DFT results

| Formula | Space group | Theory | Result |
|---|---|---|---|
| Gd₃Re₂B₁₀ (gadolinium rhenium boride) | P2/m, monoclinic | PBE | modulus of rigidity 173 GPa; E 405 GPa |
| Fr2TiF6 | Fm-3m | HSE06 | computed minimum vertical gap between the valence and conduction bands 7.42 eV; density 4.90 g/cc; decomposition energy (negative if stable) -69 meV per atom |